Computed values

* bare W(110), tetrakis(dimethylamido)zirconium adsorbed on a full inhibitor layer of butanethiol (bound by BuSH → C4H9* + S* + ½ H2; 2.7 per nm²), 1.48 nm² cell: rev-vdW-DF2//r2SCAN+rVV10 (remark: not checked against measurements) energy of molecular adsorption, with negative values meaning bound -0.52 eV
* bixbyite In2O3, F interstitial defect (F(i)), charge -1, no free-carrier scattering, 1e20 defects/cm³: PBEsol (partly with r2SCAN force constants) + T-matrix and Boltzmann transport (remark: the same calculation in r2SCAN missed its lab check on dopants that give free carriers; the defect's scattering is probably a little low) drop in κ_lat at T = 300 K 6.1 %, defect contribution to the thermal resistivity at 300 K 5.1 m K/kW
* monoclinic As2Se3, Cu on the As site (CuAs), on the 4e site with 3 Se neighbours at a mean 2.43 Å, in the growth that favours it most, with chemical potentials relative to the elements of -0.31 eV for Cu and -0.24 eV for As: r2SCAN+rVV10 with HSE06 band edges (remark: not checked against measurements) charge-state +3 formation energy (E_F at the VB maximum) 1.48 eV, charge-state +2 formation energy (E_F at the VB maximum) 0.56 eV, charge-state +1 formation energy (E_F at the VB maximum) 1.10 eV, charge-state 0 formation energy (E_F at the VB maximum) 1.36 eV, charge-state -2 formation energy (E_F at the VB maximum) 3.40 eV
* bare AlAs(110), reaction Zn (adatom) + Al (top layer) → Zn (top layer) + Al (adatom) (an adatom's exchange into the top layer), 1.36 nm² cell: transition-state theory on HSE06-D3(BJ)//r2SCAN+rVV10 (remark: not checked against measurements) common logarithm of the reaction rate constant over the barrier (s⁻¹) at T = 400 °C 0.6, common logarithm of the reaction rate constant over the barrier (s⁻¹) at T = 550 °C 2.8, common logarithm of the reaction rate constant over the barrier (s⁻¹) at T = 700 °C 4.3
* reaction HCOOH* → HCO* + OH* on Ru(0001) precovered with 1.9 (EtCp) per nm², 1.59 nm² cell: RPBE//rev-vdW-DF2 barrier height from the adsorbed reactant to the transition state 0.55 eV
* gaseous Htriaz, name: 1,3-diisopropyltriazene: ωB97M-V//ωB97X-D3(BJ) (remark: more diffuse functions might bind the anion more; the ion is at best metastable) N(2p) character of the attached electron's orbital at the anion's equilibrium geometry 85 %, C(2p) character of the attached electron's orbital at the anion's equilibrium geometry 4 %, portion of the geometry-optimised anion's extra-electron orbital falling outside the shells occupied in the free atoms 5 %, rms radius of the anion orbital holding the extra electron after geometry relaxation 1.8 Å
* substitutional Ru at the Ir site 3.5 Å below the Si-terminated IrSi(011) surface, axes b < a < c: RPBE on rescaled rev-vdW-DF2 geometries (remark: the same calculation in rev-vdW-DF2 missed its lab check on pure metals) E_f(Ru_Ir) with respect to solid Ru and Ir 0.37 eV
* amorphous indium gallium oxide with an atomic In:Ga ratio of 3:1, O atom (bonded to 3 In; 2.57 Å from the defect) at interstitial H (charge -1; as H on metal; nearest metals In at 1.9 Å, In at 2.0 Å, Ga at 3.0 Å, In at 3.1 Å and In at 3.4 Å): r2SCAN meta-GGA (remark: not checked against measurements; a learned potential made the glass; usually not the lowest form at this charge; includes a lasting rearrangement of the glass; without the cell's charged background, about 0.2 eV higher per unit of positive charge; with the core hole its sign may differ) initial-state O 1s binding energy relative to the average for oxygen in the defect-free film -0.51 eV, initial-state O 1s core-level binding energy shift relative to the same atom in the defect-free structure -0.29 eV
* densified form of amorphous SiO2, one Cl2 molecule, at one cell's bottleneck, in a ring of 8 Si and 8 O atoms, centred 2.12 Å from the nearest atom of the undisturbed glass, closest contact Cl to O 2.65 Å, at the transition state: r2SCAN+rVV10 (remark: the glass is a bond-switching model; for the intact gas, which may also react with the glass; a lower path may be missing) net molecular charge (Bader) -0.01 e, molecular bond length d 1.954 Å, max. atomic displ. (host atoms) 0.93 Å, deformation energy of the glass 2.20 eV
* non-crystalline InGaZnO4 with 6.9 surface OH groups per square nanometer, reaction O-H* + Hf(NMe2)4 → O-Hf(NMe2)3* + HNMe2 (Hf(NMe2)4 = tetrakis(dimethylamido)hafnium) at a full inhibitor layer of aniline (bound by aniline + OH* → C6H6N* + H2O; 4.3 per nm²), less one molecule per cell,, 1.16 nm² cell, gas at 10 Pa: transition-state theory on HSE06-D3(BJ)//r2SCAN+rVV10 (remark: not checked against measurements; one patch of a glass that a learned potential made; the slab has a lower form; with estimated vibrations) Arrhenius activation energy referenced to the adsorbed state at 250 °C 1.06 eV, log10 of the forward rate constant from the adsorbed state (s⁻¹) at 250 °C -1.3, decadic logarithm of the reverse reaction rate constant, k in s⁻¹, at 250 °C 7.1, decadic logarithm of the reaction probability per incident molecule at 250 °C -12.1
* Si(001)-(2×1):H surface with SB steps of the rebonded type, bare only at the reaction site, reaction AsH3(g) → AsH2* + H* (dissociative adsorption) at two neighbouring rebonded atoms at a step's foot (bare Si and bare Si), 4.73 nm² cell: r2SCAN+rVV10 zero-point energy correction to the adsorption energy before reaction 0.07 eV, zero-point energy correction to the reaction energy from the separated reactants to the product 0.06 eV
* gas-phase addition TS for MoO2F2 + HCHO → Mo(HCOO)(OH)F2, singlet path, step 1 of 2: ωB97X-D3(BJ) H–C separation for the bond that undergoes scission in the reaction 1.10 Å, MBO(H–C) for the bond broken during the reaction 0.93, H–O separation for the bond created by the reaction 2.26 Å, Mayer bond index of the H-O bond that the reaction creates 0.00, C–O separation for the bond created by the reaction 3.15 Å, Mayer bond index of the C-O bond that the reaction creates 0.00